Computed values

NiPdPt₆Ge₄ (Pm) by r²SCAN -> average bond length from Pd to its 11 closest atoms 2.822 Å, average bond length from Ni to its 11 closest atoms 2.788 Å